PBE predicts that the Bi1 Rh2 Sb1 Zr2(11-20) surface (R3m, rhombohedral) (6.8 Å thin film) has a work function φ of 3.9 eV.

rSCAN gives a neutral Nb self-interstitial (Nb_i) in Ge4 Mo1 Nb1 (Pmc21, orthorhombic) (24-atom host supercell, chemical potentials taken from the elemental phases) (remark: doubtful: it includes the strain energy of another functional's geometry) an energy of formation of 3.9 eV.

CHGNet 0.3.0 (machine-learned potential) gives the delafossite PdCoO2(11-20) surface (R-3m, rhombohedral) (5.7 Å thin film) an E_surf of 0.6 J/m^2.

MACE-MPA-0 (machine-learned potential) predicts that AgNbO3 (R-3c) has an E_f of -1.5 eV per atom.

r2SCAN predicts that the Mg2 O3 Zn1(001) surface (I4/mmm, tetragonal) (6.3 Å thin film) has an EA of 2.0 eV.

HSE06@PBE gives an ultrathin sheet of Mg1 O6 Sn5 (Pm, monoclinic) (1 monolayer) a calculated direct band gap of 3.698 eV.

PBEsol gives the Ge2 Hf1 Ti1(010) surface (Amm2, orthorhombic) (7.6 Å thin film) an E_surf of 1.8 J/m^2.

r2SCAN+D3(BJ) predicts that the body-centered tetragonal ZnO(110) surface (5.9 Å thin film) has an E_vac − E_VBM of 6.6 eV. Measurements on ZnO (P63mc) find an ionisation energy of 7.82 eV (photothreshold).

WC predicts that a neutral As self-interstitial (As_i) in As2 Ni2 Sr1 (I4/mmm, tetragonal) (25-atom supercell, +1.2% in-plane biaxial strain, (001)-oriented in the ordered crystal's frame, pure-element reservoirs) (remark: doubtful: it includes the strain energy of another functional's geometry) has an energy of formation of 2.1 eV.

PET-OMAD-S (machine-learned potential) gives P substituting for As in InGaAsSb (P3m1) (1 in 9) a substitutional energy of 0.1 eV.

SevenNet-0 (machine-learned potential) gives Ge1 Mg1 O6 Sn1 Zn1 (R3, rhombohedral) a θD^el of 462.8 K.

HSE06@PBE gives the c-BN(110) surface (14.0 Å thin film) an EA of 3.6 eV. Experiment gives BN (cubic, F-43m) an electron affinity of -0.3 eV.

PBE predicts that a neutral Al-on-In antisite in InAlPSb (Pmm2) (32-atom cell, from the pure elements) has an energy of formation of -0.4 eV.

HSE06 gives Mg2SiSe6S (R3) a calculated direct band gap of 1.720 eV.

r2SCAN predicts that EuMnCoAs2 (I-4m2) (remark: doubtful) has a near-Fermi-level density of states (DOS, window half-width ≈ 0.2 eV) of 0.731 states/eV per atom and a spin polarization near the Fermi level of 0.92 %.

PBE predicts that the (11-20) surface of NiFe (P-6m2) (7.4 Å film) has a work function φ of 3.7 eV.